ωB97M-V/SMD//B3LYP-D4 with no outer waters run on Bi(CH3N5)(OH)(H2O)5²⁺ (aq), distorted pentagonal bipyramidal, singlet, ligand bound by 1 ring N, protonated at ring N; ligand, in any protonation state: 5-aminotetrazolate finished: Bi–N(ring) Wiberg bond index = 0.34, Bi–OH Wiberg bond index = 0.66, lowest Bi–OH2 Wiberg bond index = 0.11, largest Bi–water Wiberg bond order = 0.24